Simulation summary

We ran DFT-r2SCAN on the tetragonal intermetallic CuAg5In2(111) surface (P4/mmm, No. 123) and found that its work function is 4.29 eV. When the hexagonal intermetallic Mg3Pt5Be(10-10) surface (P-62m, No. 189) is calculated with DFT-r2SCAN, the work function is 4.43 eV. When the (10-10) face of hexagonal nickel aluminum germanide (Ni5AlGe3) (P63/mcm, No. 193) (no spin) is calculated with DFT-r2SCAN, the work function is 4.78 eV. When the tetragonal intermetallic PtTlPb(100) surface (P4/nmm, No. 129) is calculated with r2SCAN+rVV10, the work function is 4.18 eV. We ran DFT-PBEsol on the cubic intermetallic LiHfAl2(331) surface (Fm-3m, No. 225) and found that its work function is 4.07 eV. We ran DFT-r2SCAN on the orthorhombic Ru3GeSi2(001) surface (Pmma, No. 51) and found that its work function is 4.78 eV. We ran DFT-r2SCAN on the (31-3) face of monoclinic palladium antimonide (Pd5Sb3) (C2/c, No. 15) and found that its work function is 4.64 eV. We ran DFT-r2SCAN on the hexagonal intermetallic Sc2RuAl3(11-20) surface (P63/mmc, No. 194) and found that its work function is 3.94 eV.